DFT results

| Compound | Symmetry | Method | Remark | Result | experiment |
|---|---|---|---|---|---|
| Na on a ZnS(001) substrate | - | r2SCAN with HSE06 band edges | this method failed a lab check: a barrier's change between two contacts on one III–V crystal; this method failed a lab check: a barrier's change between two nitrides or other such compounds on Si or Ge | E$_{c}$ − E$_{F}$ at the interface 0.545 eV; E$_{F}$ − E$_{v}$ at the interface 2.81 eV | - |
| tetragonal TaO$_{2}$(110) on trigonal Te(10-10) | - | r2SCAN+rVV10 | - | d$_{min}$ (film–substrate) 2.70 Å; interface dipole Δ -0.795 eV | - |
| Pt on ZnSe(001) | - | r2SCAN with HSE06 band edges | this method failed a lab check: a barrier's change between two contacts on one III–V crystal; this method failed a lab check: a barrier's change between two nitrides or other such compounds on Si or Ge | E$_{c}$ − E$_{F}$ at the interface 1.17 eV; E$_{F}$ − E$_{v}$ at the interface 1.12 eV | Pt on ZnSe: Schottky barrier for electrons 1.4 eV |
| anti-ThCr2Si2-type La$_{2}$BiO$_{2}$(101) on antiperovskite K$_{3}$AuO(110) | - | r2SCAN+rVV10 | this method failed a lab check: work of separation | work of separation 0.995 J/m^2 | - |
| MoS2 on MoSeTe | - | HSE06 with r2SCAN's spin-orbit shift | - | calculated E$_{g}$(MoSeTe) 1.59 eV; calculated E$_{g}$(MoS$_{2}$) 2.07 eV | - |
| SrPbCdO$_{4}$ | Pmc2$_{1}$ | r²SCAN | - | rigidity modulus 52 GPa; Young's modulus (Y) 136 GPa | - |
| Er$_{2}$RuIr(103) surface | P4/mmm | r²SCAN | - | WF 3.63 eV | - |
| 4H-SiC covered by Si$_{0.6}$Y$_{0.4}$O$_{1.54}$N$_{0.17}$ | - | r2SCAN with hybrid band edges | a learned potential made the glass | valence-edge offset (hole barrier) 2.09 eV | - |
| α2-Ti$_{3}$Al(0001) on orthorhombic ScAlN$_{2}$(100) [wurtzite (11-20)] | - | r2SCAN+rVV10 | this method failed a lab check: work of separation | work of separation 3.30 J/m^2 | - |
| rhombohedral NiS(02-21) on zinc-blende BeTe(110) | - | r2SCAN+rVV10 | this method failed a lab check: work of separation | work of separation 0.721 J/m^2 | - |
| P-3m1 CaO2H2(0001) on R-3 In6WO12(0001) | - | r2SCAN+rVV10 with HSE06 band edges | - | valence-band edge of CaO$_{2}$H$_{2}$ above that of In$_{6}$WO$_{12}$ 0.570 eV; conduction-band edge of CaO$_{2}$H$_{2}$ above that of In$_{6}$WO$_{12}$ 2.99 eV | - |
| cuprite Cu$_{2}$O(110) on monoclinic SrSiO$_{3}$(100) | - | r2SCAN+rVV10 | - | work of separation 1.09 J/m^2; d$_{min}$ (film–substrate) 1.79 Å; interface dipole Δ 2.33 eV | - |
| Ni(001) deposited on polar orthorhombic hafnia-type ZrO$_{2}$(110) | - | r2SCAN+rVV10 | this method failed a lab check: a work of adhesion's change between two substrates | work of separation 2.07 J/m^2; work of adhesion (capped at twice the metal surface energy) 2.07 J/m^2; contact angle θ 107 deg | Ni on ZrO2: work of adhesion 0.9 J/m² (liquid metal) |
| single-layer MoS$_{2}$/Tl(0001) interface | - | r2SCAN+rVV10 with HSE06 band edges | this method failed a lab check: a barrier's change between two contacts, against spectra | E$_{c}$ − E$_{F}$ at the interface 0.219 eV; E$_{F}$ − E$_{v}$ at the interface 1.86 eV | - |
| hexagonal Ru(0001) on tetragonal BaTiO$_{3}$(110) | - | r2SCAN+rVV10 | this method failed a lab check: work of separation | work of separation 1.39 J/m^2 | - |
| cubic RbI(100) grown on spinel ZnAl$_{2}$S$_{4}$(100) | - | r2SCAN+rVV10 with HSE06 band edges | - | valence-band edge of RbI above that of ZnAl$_{2}$S$_{4}$ 0.867 eV; conduction-band edge of RbI above that of ZnAl$_{2}$S$_{4}$ 2.06 eV | - |